Computed values

| crystal | symmetry | case | method | remark | result |
|---|---|---|---|---|---|
| arsenic vacancy with H added, close to the interface between Al2O3 and In-terminated InAs(001) | - | 2.0 Å into the InAs from interface 1, the upper cation-terminated (001) face of InAs against Al2O3 | hybrid DFT (HSE06) | one site in one model; its depth differs with its charge | total spin moment in charge state 0 0.00 μB; nearest-neighbor distance of the H atom, to In, charge state 0 1.743 angstrom; q_IAO(H), charge state 0 -0.17 e |
| F adsorbed on clean Ru(10-10), coverage 6.5 nm⁻² | - | removal of one surface atom as Ru(g), 0.92 nm² cell | RPBE//r2SCAN+rVV10 | not checked against measurements; an upper bound; its electronic state is in doubt; r2SCAN+rVV10's magnetism here may be an artefact | energy of removal at the most favourable site found, using surface ligands where any are needed 6.43 eV |
| reaction Ir(CH2CHCHCH2)(Cp)* → Ir(Cp)* + CH2CHCHCH2* on Ir(111) precovered with 5.6 NH per nm² | - | 1.61 nm² cell | harmonic transition-state theory on rev-vdW-DF2 | this method missed its lab check on clean surfaces' barriers; the layer has a lower arrangement that the search missed; counts from the reactant's rearranged layer; the top may be too high, as its layer is in a higher form than the reactant's; the search may have missed a lower arrangement of the layer; DFT didn't follow the whole path; may be too fast, as any rise to the separated fragments isn't counted | log10 of the unblocked reaction probability per gas-surface encounter at 300 °C (no blocking by the layer) -16.4 |
| amorphous oxide of In and Ga in the atomic ratio 1:5 | - | O atom (bonded to 1 In and 2 Ga; 3.06 Å from the defect) at an O vacancy (charge 0; the missing O was bonded to 3 Ga; nearest metals Ga at 1.4 Å, Ga at 1.8 Å, Ga at 2.2 Å, Ga at 3.4 Å and Ga at 3.4 Å) | DFT (r2SCAN) | such values missed their lab check; a learned potential made the glass | oxygen-17 quadrupolar coupling C_Q 5.09 MHz; quadrupolar asymmetry parameter ηQ 0.18 |
| clean NiSi(010) (Pnma setting, b the shortest axis) | - | N atom (bonded to 2 C and Hf, and to Ni of the surface) of intact adsorbed Hf(NEtMe)4, coverage 0.44 per nm² | PBEsol ΔSCF on r2SCAN+rVV10 geometries | not checked against measurements; the thin slab distorts; the surface is metastable, as it has a lower form | core-level N 1s binding-energy shift (relative to N bonded to 2 C and Hf in gaseous Hf(NEtMe)4, after adding the adsorbate-free surface's work function) 0.72 eV |
| silanol-terminated SiO2(101) in the α-cristobalite structure, αOH = 4.9 OH/nm² (single silanols only) | - | reaction O-Sb(OEt)2* + Se(SiMe3)2 → O-Sb(OEt)(Se(SiMe3))* + SiMe3(OEt) (ligand swap with a co-reactant; following O-H* + Sb(OEt)3 → O-Sb(OEt)2* + EtOH; the grafted Sb is bonded to one O of the surface), 1.63 nm² cell | rev-vdW-DF2//r2SCAN+rVV10 | not checked against measurements | E_ads of the unreacted molecule (negative = bound) -0.70 eV; overall reaction energy, from separated reactants to separated products -0.72 eV; reaction energy to the adsorbed product state, referenced to the separated reactants, before desorption -0.54 eV |
| ZnO | - | cerium-for-zinc substitution, charge +2, no free-carrier scattering, 1e20 defects/cm³ | r2SCAN + T-matrix and Boltzmann transport | this method missed its lab check on dopants that give free carriers; the defect's scattering is probably a little low | mean phonon-defect scattering rate τ⁻¹ at 1.5 THz from the force-constant perturbation VK alone 39 ns⁻¹; mean phonon-defect scattering rate τ⁻¹ at 2 THz from the force-constant perturbation VK alone 110 ns⁻¹; mean phonon-defect scattering rate τ⁻¹ at 3 THz from the force-constant perturbation VK alone 76 ns⁻¹; mean phonon-defect scattering rate τ⁻¹ at 4 THz from the force-constant perturbation VK alone 54 ns⁻¹ |
| slab model of the orthorhombic Pca21 ZrO2 (101) surface (free-standing, 6 cation layers) | - | polar axis c, with 1 × (F⁻ added on the positive face and O replaced by F on the negative face) per 37 Å² cell | one-shot HSE06 on r2SCAN+rVV10 orbitals and geometries | not checked against measurements; the bare film is only metastable | surface charge-pair formation energy E_f with respect to the clean film (per pair, HF in, H2O out, favorable if negative) -3.541 eV; ionisation energy minus that of the adsorbate-free film (taken from the bulk valence band edge, mean of both sides) 0.76 eV |
| CH3CH(CH3)OH on the (110) surface of molybdenum precovered with 4.5 N(CH3)2 species per nm² | - | 1.12 nm² cell | rev-vdW-DF2 | this method missed its lab check on clean surfaces; it binds differently on the clean surface | adsorption energy difference from the bare surface (positive if weaker) 0.70 eV |
| second transition state for Si-N bond cleavage in the silicon nitride cluster model Si(OH)3-NHSiH3 by H3PO4 in water | - | 2 further explicit waters, etchant at 1 mol/L, associative path; at this point: Si-N breaks | B3LYP-D4/C-PCM | - | internuclear distance of the scissile Si–N bond to the leaving group 2.541 angstrom; modulus of the imaginary frequency ωi 143 1/cm |
| baddeleyite-type HfO2 | - | carbon-for-oxygen substitution adjacent to a silicon-for-hafnium substitution, charge -1, spin 1/2, on the O site with 4 Hf at a mean 2.20 Å, about C1 symmetry, nucleus: O with 3 Hf at 2.06 to 2.11 Å, 2.56 Å from the atom with the most spin | DD-PBE0 on HSE06 geometries | this charge is never the stable one | ¹⁷O isotropic hyperfine coupling constant -32.7 MHz; ¹⁷O dipolar hyperfine coupling T (A∥ = a_iso + 2T) -12.7 MHz; nuclear quadrupole coupling constant of ¹⁷O 1.58 MHz; atomic spin population (Voronoi partitioning) 0.080 electrons |
| hexagonal NbN | P-6m2, #187 | vacancy-assisted beryllium migration, on Nb's site, paired with a vacancy of Nb | RPBE on r2SCAN geometries | not checked against measurements | solute–vacancy binding energy (positive = attractive) 1.24 eV |
| homogeneous gas reaction in which TaI5 and TiCl4 swap ligands to yield TaClI4 and TiCl3I | - | - | ωB97X-D3(BJ) | - | bond length r(Ta–I) (reactant 1, reacting bond) 2.61 angstrom; Mayer bond order of the reacting Ta-I bond in the first reactant 1.26; Hirshfeld atomic charge on tantalum in reactant 1 0.34 e; R_Ti–Cl (reacting bond in reactant 2) 2.16 angstrom; second-reactant Mayer bond order for the Ti–Cl bond that undergoes reaction 1.20; q(Ti) (Hirshfeld, second reactant) 0.42 e |
| Si0.5Ge0.5(001) channel strained to Si with HfO2/SiO2 as gate dielectric | - | O atom (bonded to 2 Si at 1.65 to 1.66 Å with an angle of 160°; 2.8 Å from the defect's centre; 2.4 Å into the amorphous SiO2 from the Si0.5Ge0.5/SiO2 interface at the channel's upper face) at a Si dangling bond (backed by one Ge, one O and one Si) with added OH (charge 0; 0.2 Å into the amorphous SiO2 from the Si0.5Ge0.5/SiO2 interface at the channel's upper face) in a stack | HSE06 ΔSCF | atoms' shifts narrowly missed their lab check; one small model of the interface; the alloy is an ordered stand-in | change in the same atom's O 1s binding energy on introducing the defect 0.19 eV |
| glassy TiSi2O6 | - | reaction Si-O + NH3 → Si-NH2 + H-O of one molecule with one Si-O bond, at the bond with the lowest transition state found | PBE0-D3(BJ) on r2SCAN+rVV10 geometries | barely checked against measurements; a learned potential made the glass; probably about 0.2 eV too low, to judge by coupled cluster on molecules; the search is unsure in glasses with a metal; includes the molecule's move from another atom, where it may react more easily | barrier height from the molecule's lowest-energy configuration adjacent to the bond 0.99 eV |
| amorphous InGaZnO4 (cooled at 3 K/ps) | - | H atom (neighbours Zn at 1.74 Å (which has 3 O), In at 1.88 Å (4 O); nearest O at 2.88 and 2.92 Å) at an O vacancy holding one H (charge +1; as H on metal; the missing O was bonded to 1 In, 1 Ga and 1 Zn; nearest metals Zn at 1.8 Å, In at 2.0 Å, Ga at 2.5 Å, Ga at 3.3 Å and In at 3.7 Å) | LAK on r2SCAN geometries | such values missed their lab check, which had only other elements; a learned potential made the glass | ²H quadrupole coupling C_Q (eQV_zz/h) 0.075 MHz; quadrupolar asymmetry parameter ηQ 0.01 |
| α-GeSe | - | gold-for-germanium substitution | DD-RSH-CAM | this charge state isn't settled | dNN(Au–Se) at q = +1 2.54 angstrom; off-center displacement of Au (charge state +1) 1.31 angstrom |
| hexagonal La2O3 | - | silicon-for-lanthanum substitution adjacent to a lanthanum monovacancy, charge -1, spin 1/2, about C1 symmetry, nucleus: O with 1 O at 2.40 Å and 4 La at 2.48 to 3.04 Å, with the most spin | r2SCAN on HSE06 geometries | this charge is never the stable one; in a test radical the isotropic part was over 25% off the all-electron value | ¹⁷O isotropic hyperfine coupling constant -82.2 MHz; ¹⁷O dipolar hyperfine coupling T (A∥ = a_iso + 2T) -105 MHz |
| cubic diamond (C) | - | substitutional sulfur dopant adjacent to a substitutional sulfur dopant, charge -1, spin 1/2, about Cs symmetry, nucleus: S with 6 C at 1.66 to 2.10 Å and 1 S at 2.35 Å, part of the defect and with the most spin | hybrid DFT (HSE06) | - | e²Qq/h of ³³S 32.1 MHz; electric field gradient asymmetry parameter 0.35; atomic spin population (Voronoi partitioning) 0.284 electrons; s contribution to the site's PAW-sphere spin magnetisation 0.047 electrons; p-projected spin magnetization within the atom's PAW sphere 0.137 electrons; d-projected spin magnetization within the atom's PAW sphere 0.064 electrons |
| hexagonal Ti2AlC | P6_3/mmc, #194 | MAX-phase structure | RPBE | - | length of lattice vector a 3.085 angstrom; lattice parameter c 13.837 angstrom |
| N substituting for O, with H added, near the a-HfO2/a-InGa3Zn2O8 interface | - | 0.6 Å into the amorphous InGa3Zn2O8 from interface 1 | hybrid DFT (HSE06) | one site in one model; a metastable level; the passivant doesn't stay bonded at the defect; this method missed its lab check | (+1/0) charge transition level above the a-InGa3Zn2O8 VBM 1.33 eV |
| uncoated GaN(10-10) substrate | - | ordered monolayer of the phosphonic acid C12H27O3P (R-PO(OH)2 → RPO3H* + H*, R = dodecyl, H* on a surface anion), 3.04 molecules per nm², 1 per cell | rev-vdW-DF2 | this kind of calculation missed its lab check; such tilts were far too large; protons moved, so the layer isn't quite the equation's product | inclination of the molecular tails to the surface normal 58 ° |
| NiAl | Pm-3m | Sb migration by the vacancy mechanism, on Al's site, paired with a vacancy of Al | DFT (r2SCAN) | this method missed its lab check; an upper bound | Q at fixed vacancy concentration 1.68 eV |
| aqueous cleavage of the Si-C bond of SiF3-C≡CH (a cluster model of a low-k film, as made or after a plasma) by OH⁻ | - | 3 further explicit waters, etchant at 1 mol/L, associative path | ωB97M-V/C-PCM//B3LYP-D4 | this method missed its lab check; in ωB97M-V/SMD it lies below a neighboring minimum, so is no barrier from that side | ΔG‡ of TS3 (step with 2 H transfers) with respect to the separated reactants at 25 °C -23.6 kJ/mol |